DFT results

1. Ga5PN3Sb in Imm2: HSE06 hybrid DFT cell volume per atom 15.8 Å^3/atom
2. ZnRhIr2 in Pmm2: DFT (PBEsol) cell volume per atom 13.7 Å^3/atom